DFT results

CuAgO in Cmme was studied in LDA (remark: doubtful: it relaxed to a cell whose proportions differ from the given one's by over 8%), where its energy relative to the composition-weighted average of Cu2O and Ag2O in their Pn-3m forms equals -32.22 meV atom⁻¹.